a Hf5Sn3 contact to GaN(0001) was studied in r²SCAN with HSE06 band edges (remark: this method failed its lab check), where its electron injection barrier equals -0.12 eV and its hole injection barrier equals 3.27 eV. Within r²SCAN with HSE06 band edges, a Cu contact to H-terminated diamond(111) (remark: this method failed its lab check) is found to have an electron injection barrier of 4.53 eV and a hole injection barrier of 0.76 eV. Within r²SCAN+rVV10 with HSE06 band edges, Fm-3m NbN(100) on I41/amd YPO4(110) (remark: this method failed a lab check: a barrier's change between two metals on one substrate) is found to have an electron injection barrier of 2.31 eV and a hole injection barrier of 5.56 eV. Within r²SCAN with HSE06 band edges, a Mo2S3 contact to β-Ga2O3(001) (remark: this method failed its lab check) is found to have an electron injection barrier of 0.41 eV and a hole injection barrier of 3.77 eV.